Simulation summary

Task: estimate the rev-vdW-DF2 result for ZrSn<sub>3</sub>S<sub>5</sub>Te<sub>3</sub> (space group No. 156).
Answer: DOS near E<sub>F</sub> (about ±0.4 eV) 0.332 states/eV per atom